Task: estimate the DFT-PBEsol result for Zr2CSb in P63/mmc, No. 194.
Answer: total magnetic moment per atom 0.0 μB/atom

Task: estimate the a learned potential, quasi-harmonic to first order, on a structure that the potential relaxed and DFT didn't result for AlEuNdO4 in I4mm, No. 107.
Answer: average linear thermal expansion coefficient at 300 K (machine-learning potential) 10.1 ppm/K, average coefficient of linear thermal expansion between 300 and 1000 K from a machine-learned interatomic potential 11.5 ppm/K, mean Grüneisen constant at 300 K using a machine-learned force field 1.88, MLIP-predicted isochoric thermal pressure coefficient at 300 K 5.06 MPa/K, αa(300 K) from a machine-learned interatomic potential 8.9 ppm/K and αb (300 K, MLIP) 8.9 ppm/K